the study of a defect in HSE06 (with r2SCAN+rVV10's lattice and size correction) gives the hydrogen interstitial (H<sub>i</sub>) in Ga<sub>2</sub>Si<sub>5</sub>O<sub>13</sub> (C2/c, monoclinic) an E<sub>C</sub> − E<sub>D</sub> of interstitial hydrogen (HSE06) of 1.49 eV, a defect acceptor charge transition level (CTL) relative to E<sub>V</sub> from the HSE06 hybrid functional of 5.26 eV, a deepest defect energy level above the VBM or below the CBM, whichever is closer (DFT-HSE06) of 1.49 eV and a HSE06 formation energy of H_i⁺ at the VBM (H<sub>2</sub> gas reference) of -1.92 eV.
the study of a defect in HSE06 (on r2SCAN+rVV10's structures) gives the hydrogen interstitial (H<sub>i</sub>) in Li<sub>3</sub>GaO<sub>3</sub> (R-3, rhombohedral) an E<sub>C</sub> − E<sub>D</sub> of interstitial hydrogen (HSE06) of 1.18 eV, a defect acceptor charge transition level (CTL) relative to E<sub>V</sub> from the HSE06 hybrid functional of 4.63 eV and a deepest defect energy level above the VBM or below the CBM, whichever is closer (DFT-HSE06) of 1.18 eV.
the study of a defect in HSE06 (on r2SCAN+rVV10's structures) gives interstitial H in NaAlO2 (Pnma) an E<sub>C</sub> − E<sub>D</sub> of interstitial hydrogen (HSE06) of 1.15 eV, a defect acceptor charge transition level (CTL) relative to E<sub>V</sub> from the HSE06 hybrid functional of 4.25 eV and a deepest defect energy level above the VBM or below the CBM, whichever is closer (DFT-HSE06) of 1.15 eV.
the study of a defect in HSE06 (with r2SCAN+rVV10's lattice and size correction) gives interstitial H in Na3O(N3) (P4/mbm) an E<sub>C</sub> − E<sub>D</sub> of interstitial hydrogen (HSE06) of 0.74 eV, a defect acceptor charge transition level (CTL) relative to E<sub>V</sub> from the HSE06 hybrid functional of 2.74 eV, a deepest defect energy level above the VBM or below the CBM, whichever is closer (DFT-HSE06) of 0.74 eV and a HSE06 formation energy of H_i⁺ at the VBM (H<sub>2</sub> gas reference) of -1.73 eV.
the study of a defect in HSE06 (on r2SCAN+rVV10's structures) gives the hydrogen interstitial (H<sub>i</sub>) in hexagonal YGaO<sub>3</sub> (P6<sub>3</sub>cm, hexagonal) an E<sub>C</sub> − E<sub>D</sub> of interstitial hydrogen (HSE06) of 0.85 eV, a defect acceptor charge transition level (CTL) relative to E<sub>V</sub> from the HSE06 hybrid functional of 3.94 eV and a deepest defect energy level above the VBM or below the CBM, whichever is closer (DFT-HSE06) of 0.85 eV.
the study of a defect in HSE06 (on r2SCAN+rVV10's structures) predicts that the hydrogen interstitial (H<sub>i</sub>) in ordered Mg<sub>0.5</sub>Zn<sub>0.5</sub>O (R-3m, rhombohedral) has an E<sub>C</sub> − E<sub>D</sub> of interstitial hydrogen (HSE06) of 0.25 eV, a defect acceptor charge transition level (CTL) relative to E<sub>V</sub> from the HSE06 hybrid functional of 4.28 eV and a deepest defect energy level above the VBM or below the CBM, whichever is closer (DFT-HSE06) of 0.25 eV.
a hydrogen-like model (on r2SCAN+rVV10's band mass) gives the hydrogen interstitial (H<sub>i</sub>) in ordered Hg<sub>0.5</sub>Cd<sub>0.5</sub>F<sub>2</sub> (P4/mmm, tetragonal) (remark: a hydrogen-like estimate) an E<sub>C</sub> − E<sub>D</sub> of interstitial hydrogen (HSE06) of 0.07 eV and a deepest defect energy level above the VBM or below the CBM, whichever is closer (DFT-HSE06) of 0.07 eV.
the study of a defect in HSE06 (with r2SCAN+rVV10's lattice and size correction) predicts that the hydrogen interstitial (H<sub>i</sub>) in Ge<sub>12</sub>O<sub>3</sub>N<sub>14</sub> (Cm, monoclinic) has an E<sub>C</sub> − E<sub>D</sub> of interstitial hydrogen (HSE06) of 0.95 eV, a defect acceptor charge transition level (CTL) relative to E<sub>V</sub> from the HSE06 hybrid functional of 2.87 eV, a deepest defect energy level above the VBM or below the CBM, whichever is closer (DFT-HSE06) of 0.95 eV and a HSE06 formation energy of H_i⁺ at the VBM (H<sub>2</sub> gas reference) of -1.29 eV.